Calculated properties

PBE+SOC predicts that simple cubic bismuth (external pressure of 1 GPa) has a density of states within about 0.2 eV of the Fermi level of 0.600 states/eV per atom and a mean Fermi velocity of 11.84 10⁵ m/s.
AM05 gives Sc$_2$InN$_3$ (space group No. 164) a computed band gap of 0.96 eV.
HSE06@PBE predicts that ordered Cd$_{0.25}$Zn$_{0.75}$Te (space group No. 38) (+2.4% axial strain along [001] at fixed cross-section) has a computed band gap of 1.49 eV.
PET-MAD-S 1.6 (machine-learned potential) predicts that TaNb$_2$W$_4$Al (space group No. 123) (under biaxial strain of +3.6% in the (110) plane) has an energy relative to the unstrained cell of 37.01 meV/atom and a mean in-plane stress, positive in tension of 9.607 GPa.
DFT-PBEsol gives BaPbZr2S6 (space group P4/mmm) a volume of 24.4 Å³/atom.
HSE06@PBE gives ordered MoSe$_{0.25}$Te$_{1.75}$ (space group No. 6) (+3% equibiaxial strain in (001), other strain components zero) a computed smallest direct gap of 1.164 eV.
DFT-PBEsol gives a 2D sheet of GaS (gallium(II) sulfide) (uniaxially strained in-plane by -1.5%, normal to a shortest lattice vector) an ionization potential of 6.28 eV.
DFT (r2SCAN) predicts that beta′-AgZn (space group No. 221) (under biaxial strain of -2% in the (001) plane) has a density of states within about 0.2 eV of the Fermi level of 0.232 states/eV per atom, a mean Fermi velocity of 14.76 10⁵ m/s and a mean in-plane stress, positive in tension of -1.555 GPa.